At the r2SCAN meta-GGA level, hexagonal calcium magnesium hydride Ca4Mg3H14 in P-62m, no. 189 shows a crystallographic density Dx of 1.79 g cm⁻³, a ΔE vs. competing phases of 1 meV per atom and an E_coh of 2.70 eV/atom. At the r2SCAN meta-GGA level, monoclinic Mg3Be2(CN2)5 in C2/m, no. 12 shows a crystallographic density Dx of 2.06 g cm⁻³, a ΔE vs. competing phases of 113 meV per atom and an E_coh of 5.51 eV/atom. At the r2SCAN+rVV10 level, tetragonal Cu2Hg2SiSe5 in P-4, no. 81 shows a crystallographic density Dx of 6.76 g cm⁻³, a ΔE vs. competing phases of 10 meV per atom, an E_coh of 3.12 eV/atom and a DOS at the Fermi level of 0.01 per eV per atom. At the r2SCAN+rVV10 level, rhombohedral bismuth manganese tin sulfide Bi2MnSnS6 in R3, no. 146 shows a crystallographic density Dx of 5.47 g cm⁻³, a ΔE vs. competing phases of 75 meV per atom and an E_coh of 3.58 eV/atom. According to r2SCAN meta-GGA, rhombohedral U-Ir-Zn compound U2IrZn3 in R-3m, no. 166 has a crystallographic density Dx of 13.47 g cm⁻³, a ΔE vs. competing phases of 72 meV per atom, an E_coh of 4.03 eV/atom and a DOS at the Fermi level of 0.74 per eV per atom. According to r2SCAN meta-GGA, Sr2ZrSe4 in Pbca has a crystallographic density Dx of 4.61 g cm⁻³, a ΔE vs. competing phases of 71 meV per atom and an E_coh of 4.73 eV/atom. At the r2SCAN meta-GGA level, Ca4P2Se in Pnma shows a crystallographic density Dx of 2.69 g cm⁻³, a ΔE vs. competing phases of 125 meV per atom and an E_coh of 4.01 eV/atom. According to r2SCAN meta-GGA, hexagonal manganese iridium germanide Mn3Ir4Ge in P-6m2, no. 187 has a crystallographic density Dx of 14.87 g cm⁻³, a ΔE vs. competing phases of 181 meV per atom, an E_coh of 5.51 eV/atom and a DOS at the Fermi level of 0.57 per eV per atom.